At the harmonic transition-state theory on rev-vdW-DF2 level, the ligand detachment step Ru(CH3C(O)CHC(CH2)O)(CH3COCHCOCH3)* → Ru(CH3COCHCOCH3)* + CH3C(O)CHC(CH2)O* on Ru(10-11) (acac: acetylacetonate) (remark: this method missed its lab check on barriers; close to its periodic image, so may depend on the cell's size) shows a base-10 logarithm of the per-site reverse rate constant in s⁻¹ at 300 °C and unit coverages of -2.7.
At the harmonic transition-state theory on RPBE//rev-vdW-DF2 level, SiBr3CH3* dissociation to SiBr2CH3* + Br* at the (110) surface of molybdenum (remark: further bonds break past the saddle) shows a base-10 logarithm of the per-site reverse rate constant in s⁻¹ at 300 °C and unit coverages of 2.6 and a log10 of the reactive sticking coefficient at 300 °C of -7.2.
At the harmonic transition-state theory on rev-vdW-DF2 level, the reaction CH2NH2* → CH2NH* + H* on Si-terminated hexagonal MoSi2(10-11) (remark: this method missed its lab check on barriers) shows a base-10 logarithm of the per-site reverse rate constant in s⁻¹ at 300 °C and unit coverages of 2.0.
At the harmonic transition-state theory on optB88-vdW//rev-vdW-DF2 level, CN* → C* + N* on N-precovered Rh(111) (6.0 N/nm²) (simulation cell of 1.01 nm² in the surface plane) (remark: the same calculation in rev-vdW-DF2 missed its lab check on clean surfaces' barriers; the layer rearranges into a lower form than its reference; the layer has a lower arrangement that the search missed) shows a base-10 logarithm of the per-site reverse rate constant in s⁻¹ at 300 °C and unit coverages of -0.3.